First-principles data

gaseous PdOCl⁺ (triplet, cation of: chlorooxopalladium) was studied in ωB97X-D3(BJ), where its ZPVE equals 0.064 eV.
the electron-attachment-induced fragmentation of vapor-phase PdOF into PdO⁻ and neutral F was studied in PBE0-D3(BJ)//ωB97X-D3(BJ) (remark: not checked against measurements), where its thermodynamic threshold energy at 0 K equals 2.22 eV.
An F atom (bonded to Si, and to Al of the surface; F-Si 1.81 Å, F-surface Al 1.76 Å; one of 2 alike) of intact adsorbed SiF4 on a-Al₂O₃ (7.2 F/nm²) (adsorption density 0.90 nm⁻²) was studied in r2SCAN on r2SCAN+rVV10 geometries (remark: one small patch, and a learned potential made the glass; the surface is metastable, as it has a lower form; at best metastable, as a reacted form is lower; a bond of the surface opens), where its ground-state Bader charge of F equals -0.87 e, its final-state partial charge on F from Bader analysis, including the charge of the core hole equals -0.05 e, its extra electrons in the adsorbate's Bader volumes with the core hole relative to the ground state (overestimate of charge transfer) equals 0.17 and its peak-to-peak variation of the initial-state fluorine 1s shift among like atoms equals 0.37 eV.
Within r2SCAN + Boltzmann transport with a constant mean free path, LaNi2In (Pmma) (r2SCAN structure, axes b < a < c) (remark: this method missed its lab check; the bands' parts of the mean Hall coefficient nearly cancel, so unequal scattering could change even its sign) is found to have a Hall carrier density at 295 K from the absolute value of the average Hall coefficient of 12.8 ×10²² cm⁻³ and a μH(295 K) per nm of mean free path of 0.278 cm²/(V s).
the reaction Rh(CH2CHCH2)2* → Rh(CH2CHCH2)(CH2CHCH)* + H* on Al/Rh-terminated RhAl(110) was studied in harmonic transition-state theory on optB88-vdW//rev-vdW-DF2 (remark: the same calculation in rev-vdW-DF2 missed its lab check on barriers), where its log10(k1/s⁻¹), forward step, T = 200 °C equals 9.1, its log10(k1/s⁻¹), forward step, T = 300 °C equals 9.8, its log10(k1/s⁻¹), forward step, T = 400 °C equals 10.4 and its log10 of the reverse reaction rate per site in s⁻¹ at unit coverages and 300 °C equals 4.5.
Co at the Σ11 (113)[1-10] symmetric tilt grain boundary in fcc Cu (substituting for Cu 1.2 Å from the boundary plane, one solute atom per 0.85 nm²) was studied in DFT-r2SCAN (remark: this method missed its lab check), where its impurity segregation energy with respect to the substitutional position in bulk Cu (negative = attractive) equals 0.04 eV.
Within RPBE on rev-vdW-DF2 geometries, one Cs atom on suspended single-layer 1H-TaS₂ containing one Ta vacancy (remark: the same calculation in r2SCAN+rVV10 missed its lab check) is found to have a maximum binding energy over all sites, relative to the free atom (positive = bound) of 3.29 eV, an ETS (through-sheet penetration, free atom = 0) of 2.05 eV, a ΔE_min (ref. adatom on pristine sheet) of -0.16 eV and an energy difference between the penetration transition state and an adatom on the pristine sheet, positive if the transition state is higher of 5.18 eV.
Within ωB97M-V//ωB97X-D3(BJ), the reaction ZrF(OH)⁺(g) → Zr(OH)⁺(g) + F(g) (remark: not checked against measurements) is found to have a dissociation energy (T = 0 K) of 6.20 eV.
Within RPBE//rev-vdW-DF2, FeB-type titanium monoboride (remark: not checked against measurements) is found to have a Gf at 200 °C (harmonic phonon calculation) of -0.813 eV/atom, a Gf at 300 °C (harmonic phonon calculation) of -0.809 eV/atom and a Gf at 400 °C (harmonic phonon calculation) of -0.805 eV/atom.
Within PBEsol on r2SCAN+rVV10 geometries, perovskite SrTiO3 with 1 In for Ti and 1 F for O in 8 formula units (lowest arrangement found, stress-free, space group P1, pseudocubic axes a ≤ b ≤ c) (remark: not checked against measurements) is found to have a mean Born effective charge Z*aa of Sr of 2.52 e, a bb component of the Born effective charge tensor averaged over Sr sites of 2.53 e, an average Born effective charge of Sr along the c axis of 2.56 e, a mean Born effective charge Z*aa of Ti of 6.54 e, a bb component of the Born effective charge tensor averaged over Ti sites of 6.63 e and an average Born effective charge of Ti along the c axis of 6.14 e.
Within r2SCAN+rVV10, Pbca-ZrO₂ (antipolar orthorhombic polymorph) (pinned to the (001) surface mesh of the polar phase at +1% biaxial strain, own lowest-energy film orientation) is found to have a cell volume normalized per cation site of 33.97 Å³ and a mean biaxial stress (tension positive) of 3.6 GPa.
Within DFT (LDA), polar orthorhombic (Pca21) HfO2 with Mg on 6.25% of the cation sites and compensating vacancies on 3.12% of the O sites ((111) film at +2% biaxial strain, one quasi-random Hf30Mg2O62 cell, single domain, axis 1 the long one and 3 along the polarization as counted from fluorite) (remark: not checked against measurements) is found to have a 33 component of the piezoelectric stress tensor e of -0.74 C m⁻², a 31 component of the piezoelectric stress tensor e of -0.61 C m⁻², a 32 component of the piezoelectric stress tensor e of -1.01 C m⁻², a 15 component of the piezoelectric stress tensor e of 0.12 C m⁻² and a 24 component of the piezoelectric stress tensor e of 0.82 C m⁻².
Within B3LYP-D4/C-PCM, the first transition state in the aqueous oxidation of the Ge-Si bond of Ge(OSiH3)3-SiH3 (a cluster model of SiGe under its native oxide) by H2O2 (3 further explicit waters, etchant at 1 mol/L, multistep oxidation; at this point: Si-O forms and H transfer) is found to have a length of the Ge–Si bond to the leaving group of 2.414 Å and an imaginary frequency magnitude of 325 cm^-1.
Within optB88-vdW//rev-vdW-DF2, CH₃CH₂CH₃ adsorbed on the Si-terminated (101̄1) surface of hexagonal MoSi₂ (remark: the same calculation in rev-vdW-DF2 missed its lab check on binding energies) is found to have a Gibbs adsorption energy within the harmonic approximation at 200 °C and 10 Pa of 0.66 eV, a Gibbs adsorption energy within the harmonic approximation at 300 °C and 10 Pa of 0.87 eV and a Gibbs adsorption energy within the harmonic approximation at 400 °C and 10 Pa of 1.07 eV.
Within DD-PBE0 on HSE06 geometries, a H–F defect pair (Hᵢ–Fᵢ) in m-hafnia (charge -1, spin 1/2, about C1 symmetry, nucleus: Hf with 7 O at 2.05 to 2.22 Å, 3.39 Å from the atom with the most spin) (remark: this charge is never the stable one) is found to have a Voronoi atomic spin population ρ of 0.029 electrons.
the gas-phase dissociation RuI(CO)4 → Ru(CO)4 + I was studied in PBE0-D3(BJ)//ωB97X-D3(BJ) (remark: not checked against measurements), where its D_0 equals 2.00 eV.
An O atom (bonded to 3 Ga; 2.91 Å from the defect) at an O vacancy (charge +2; the missing O was bonded to 3 In; nearest metals In at 1.9 Å, In at 2.3 Å, In at 2.3 Å, Ga at 3.0 Å and Ga at 3.5 Å) in amorphous phase of InGaZnO₄ (3 K/ps quench) was studied in HSE06 on r2SCAN geometries (remark: such values missed their lab check; a learned potential made the glass), where its nuclear quadrupole coupling constant C_Q of ¹⁷O equals 5.36 MHz.
Within r2SCAN-D4/SMD//B3LYP-D4, the aqueous cleavage of the Si-O bond of Si(OH)2F-OSi(OH)3 (a cluster model of SiO2) by water (helped by NH4⁺) (3 further explicit waters, etchant at 1 mol/L, associative path) (remark: this method missed its lab check) is found to have a Gibbs free energy of activation ΔG‡ at 25 °C for the greatest climb from the reactants or any previously reached minimum of 50.5 kJ/mol and a log10 of the Eyring rate constant per bond (s⁻¹) at 25 °C and 1 M etchant of 4.0.
gaseous MgMe2⁻ (doublet, anion of: dimethylmagnesium) was studied in ωB97X-D3(BJ) (remark: the ion is at best metastable), where its r(Mg-C) (center to ligand) equals 2.144 Å and its C–Mg–C valence angle equals 128 °.
an isolated neutral Mo–Pb atom pair (lowest state identified, negative values mean the lead end is negative) was studied in scalar-relativistic r2SCAN, where its electric dipole moment at an internuclear distance of 2.6 Å equals -1.78 D.
an M-phase (P21/c) Hf₀.₅Zr₀.₅O₂ (111) film with 5 layers of metal ions and vacuum on both sides (alternating Hf/Zr layers, coverage of 6 H₂O per 49 Å² surface cell on each side) was studied in one-shot HSE06 on r2SCAN+rVV10 orbitals and geometries (remark: this method missed its lab check; some molecules are loosely bound and turn easily; sensitive to the arrangement of H; the k-mesh can miss a band edge), where its IE from the bulk valence band edge (higher-E_vac face) equals 6.87 eV and its depth of the bulk valence band maximum below the lower of the two surface vacuum levels equals 6.83 eV.
thermal ALD of Ru on Ru(0001) from Ru(Me-amd)2(CO)2, then NH3, then H2 (doses: 10 Pa for 2 s then 100 Pa for 10 s then 100 Pa for 10 s, with 5 s purges, Me-amd: N,N'-dimethylacetamidinate) was studied in a mean-field microkinetic model on rev-vdW-DF2 (worse than guessing on published processes) (remark: this model missed its lab check; the model has no sink for the precursor's carbon, so any that stays limits growth; self-limited growth, with solid C favoured), where its net Ru atom uptake per ALD cycle at 200 °C equals 0.56 atoms/nm².
The model's 48 O atoms bonded to three Hf in the monoclinic HfO2(010) in a stack of W(110)/m-HfO₂(010)/W(110) (+5.6 O/nm²) was studied in PBEsol on r2SCAN geometries (remark: atoms' shifts narrowly missed their lab check; one small model of the interface; the shift's zero is unsure by a few tenths of an eV), where its mean initial-state O 1s chemical shift referenced to the average binding energy in monoclinic HfO₂(010) between 3 and 5.5 Å from the metal equals -0.23 eV, its minimum initial-state O 1s core-level shift relative to the mean line position 3 to 5.5 Å from the metal in monoclinic HfO₂(010) equals -0.59 eV and its O 1s initial-state CLS, maximum (ref. mean line in m-HfO₂(010), 3–5.5 Å from metal) equals 0.07 eV.
the formation of [CeF₂(H₂O)₆]²⁺ from [CeF(H₂O)₇]³⁺ and F⁻ in aqueous solution with release of H₂O was studied in ωB97M-V/SMD//B3LYP-D4 with 12 explicit outer waters (remark: this method missed its lab check; the method's mean absolute error on like measurements is 1.8 log units), where its common logarithm of the equilibrium binding constant at 25 °C equals 6.2 and its standard free energy of reaction (ΔG°_r, 25 °C) equals -35.5 kJ/mol.
Zr on Sc's site in Al3Sc (Pm-3m) was studied in PBEsol + defect scattering theory (remark: not checked against measurements), where its residual resistivity increase per at.% of defects, dilute limit equals 1.62 μΩ cm per at.%.
A Zn atom (neighbours O at 2.02, 2.15, 2.18, 2.19 and 2.29 Å; H at 1.76 Å; nearest metal Ga at 3.05 Å; 1.76 Å from the defect) at interstitial H (charge -1; as H on metal; nearest metals Zn at 1.8 Å, In at 1.8 Å, Ga at 2.5 Å, Ga at 3.1 Å and In at 3.2 Å) in amorphous mixed oxide of indium, gallium and zinc in the atomic proportions 2:2:1 was studied in DFT-r2SCAN (remark: such values missed their lab check; a learned potential made the glass; usually not the lowest form at this charge), where its C_Q (e²qQ/h) of ⁶⁷Zn equals -11.5 MHz and its EFG asymmetry parameter η equals 0.54.
an isolated neutral Ca–La atom pair (lowest state identified, negative values mean the lanthanum end is negative) was studied in scalar-relativistic r2SCAN, where its electric dipole moment at an internuclear distance of 2 Å equals -0.03 D, its electric dipole moment at an internuclear distance of 2.2 Å equals 1.22 D, its electric dipole moment at an internuclear distance of 2.4 Å equals 2.41 D, its electric dipole moment at an internuclear distance of 2.6 Å equals 1.19 D and its electric dipole moment at an internuclear distance of 2.8 Å equals 2.28 D.
Within DFT-r2SCAN, wurtzite GaN with Si on 12.5% of the cation sites and compensating vacancies on 4.17% of the cation sites (stress-free, one quasi-random Ga40Si6N48 cell, single domain) (remark: not checked against measurements) is found to have a C11 of 349 GPa, a C12 of 124 GPa, a C13 of 89 GPa, a C33 of 379 GPa and a C44 of 96 GPa.
YIr2Si2 (I4/mmm) was studied in r2SCAN + Boltzmann transport (remark: this method missed its lab check), where its phonon-limited electrical resistivity along a at 673 K equals 53.5 μΩ-cm, its ρph along the c axis at 673 K equals 24.3 μΩ-cm and its average electrical resistivity over crystal directions at 673 K, phonon scattering only equals 38.2 μΩ-cm.
monoclinic HfO₂ of space group P21/c doped with Al (6.25% of cation sites) and Y (6.25% of cation sites), compensated by vacancies on 3.12% of O sites (zero pressure, one Hf₂₈Al₂Y₂O₆₂ SQS) was studied in DFT-PBEsol (remark: not checked against measurements), where its pseudocubic short-axis length equals 5.128 Å, its intermediate axis length of the pseudocubic unit cell equals 5.162 Å and its pseudocubic long-axis length equals 5.271 Å.
The recoil ejection of Ge(SH) from the surface of Ge(100)-(2×1), with one SH and one H on each dimer, and every SH on the same side of the row (surface-normal impulse toward the vacuum on all of Ge(SH), linked to the slab by 3 Ge–Ge bonds, its Ge located 2.38 Å below the uppermost atom, 1.28 nm² cell at 0 K) was studied in PBEsol on r2SCAN geometries (remark: the same calculation in r2SCAN missed its lab check on differences between elements' cohesive energies), where its energy to remove a neutral Ge(SH) fragment to infinity without any relaxation equals 4.96 eV.
the gas-phase reaction SiF3(OiPr) → SiHF3 + Me2CO was studied in CCSD(T)//PBE0-D3(BJ) (remark: not checked against measurements), where its Δ‡H at 298 K (one step) equals 297.8 kJ/mol.